uncovered (111) face of rhodium, band of the skeletal bend at N bonded to two C and two Rh (mixed with the symmetric Rh-N stretch of N bonded to two C and two Rh; rock of CH3 bonded to N; the higher in wavenumber of 2 such; one mode per cell) at the reacting site before the step NMe2* + H* → HNMe2 (earlier: HNMe2 dissociates at a bond to H), in-plane cell area of 1.0 nm²; r2SCAN+rVV10; band composition (share of the assigned motion): 48 %